[DFT (PBEsol)] Fe2P-type BaCl2, (10-10) facet, slab thickness = 13.8 Å: surface energy = 0.28 J m⁻²
[DFT (PBEsol)] FeB in Cmcm, (001) facet, slab thickness = 7.4 Å: surface energy = 3.45 J m⁻²
[DFT (PBEsol)] WPtNi in Imm2, (010) facet, slab thickness = 9.4 Å: surface energy = 3.34 J m⁻²
[DFT (PBE)] Y2AlSnGe2 in C2/m, (100) facet, slab thickness = 5.2 Å: surface energy = 1.02 J m⁻²
[DFT-LDA] Rh3Al in P63/mmc, (0001) facet, slab thickness = 8.6 Å (remark: doubtful: it includes the strain energy of another functional's geometry): surface energy = 2.43 J m⁻²
[MACE-MPA-0 (machine-learned potential)] Ga3N2As in Imm2, (100) facet, slab thickness = 6.9 Å: surface energy = 0.54 J m⁻²
[LAK] ZrGeTe in P4/nmm, (100) facet, slab thickness = 15.5 Å (remark: doubtful: it includes the strain energy of another functional's geometry): surface energy = 1.03 J m⁻²
[MACE-MPA-0 (machine-learned potential)] GeSi2N4 in P21/m, (010) facet, slab thickness = 6.0 Å: surface energy = 2.20 J m⁻²
[PET-OMAD-S (machine-learned potential)] AgCu2Sn in Pmn21, (100) facet, slab thickness = 4.4 Å: surface energy = 0.89 J m⁻²
[r2SCAN meta-GGA] In3NPAs in Cm, (010) facet, slab thickness = 8.1 Å: surface energy = 0.65 J m⁻²
[r2SCAN meta-GGA] TaCr2 in P63/mmc, (10-10) facet, slab thickness = 8.4 Å (remark: doubtful: it includes the strain energy of another functional's geometry): surface energy = 3.44 J m⁻²
[DFT (PBE)] NaHg2 in P6/mmm, (10-11) facet, slab thickness = 10.7 Å: surface energy = 0.24 J m⁻²
[revPBE] Ti in Fm-3m, (001) surface, 14.2 Å film: surface energy = 1.52 J m⁻² [expt.: Ti (phase not stated): mean surface energy = 1.7 J/m² (high temperature, printed temperature unit doubtful)]
[DFT (PBEsol)] MgS2 in R-3m, (11-20) facet, slab thickness = 3.9 Å: surface energy = 0.53 J m⁻²
[PET-MAD-S 1.6 (machine-learned potential)] beta-tin-type InSb in I-4m2, (100) surface, 5.8 Å film: surface energy = 0.25 J m⁻²
[r2SCAN+D4] KAgTe in P4/nmm, (100) surface, 7.1 Å film (remark: doubtful: it includes the strain energy of another functional's geometry): surface energy = 0.37 J m⁻²
[DFT-LDA] AuCd in R-3m, (11-20) surface, 10.5 Å film (remark: doubtful: it includes the strain energy of another functional's geometry): surface energy = 1.07 J m⁻²
[CHGNet 0.3.0 (machine-learned potential)] CuPt-ordered InAs0.5Sb0.5, (11-20) facet, slab thickness = 6.7 Å: surface energy = 0.14 J m⁻²
[r2SCAN meta-GGA] CoP2 in P21/c, (100) facet, slab thickness = 10.1 Å: surface energy = 1.32 J m⁻²
[DFT (PBE)] MoRu in Pm-3m, (110) surface, 6.6 Å film: surface energy = 2.04 J m⁻²
[DFT-LDA] Hg3Zn2SeTe4 in Cm, (010) surface, 9.0 Å film (remark: doubtful: it includes the strain energy of another functional's geometry): surface energy = 0.35 J m⁻²
[PET-OMat-S (machine-learned potential)] FeCoNi in Imm2, (010) facet, slab thickness = 5.3 Å: surface energy = 2.49 J m⁻²
[PBE+D3(BJ)] Ag2ClBr in R-3m, (11-20) surface, 5.9 Å film: surface energy = 0.57 J m⁻²
[DFT (PBEsol)] ordered In0.5Ga0.5S in Pmn21, (100) facet, slab thickness = 5.7 Å: surface energy = 0.69 J m⁻²
[r2SCAN meta-GGA] ordered Zr0.5Ti0.5Si in Pmn21, (100) facet, slab thickness = 5.6 Å (remark: doubtful: it includes the strain energy of another functional's geometry): surface energy = 1.88 J m⁻²
[MACE-MPA-0 (machine-learned potential)] Pt2Si in I4/mmm, (101) surface, 16.4 Å film (remark: doubtful): surface energy = 1.38 J m⁻²
[Stillinger-Weber (force field)] wurtzite CdS in P63mc, (10-10) facet, slab thickness = 10.7 Å: surface energy = 0.80 J m⁻²
[MACE-MPA-0 (machine-learned potential)] PtNiSi2 in Pmn21, (100) surface, 3.5 Å film (remark: doubtful): surface energy = 1.34 J m⁻²
[DFT (PBE)] alpha-PbO2-type GeO2 in Pbcn, (001) facet, slab thickness = 4.8 Å (remark: doubtful): surface energy = 0.54 J m⁻²
[DFT (PBE)] NbPS in Immm, (001) facet, slab thickness = 18.0 Å: surface energy = 1.16 J m⁻²
[PET-OMAD-S+D3(BJ) (machine-learned potential)] AgCuS in Cmcm, (010) facet, slab thickness = 10.3 Å: surface energy = 0.86 J m⁻²
[DFT-LDA] CoFe in Pm-3m, (110) surface, 15.6 Å film: surface energy = 2.80 J m⁻²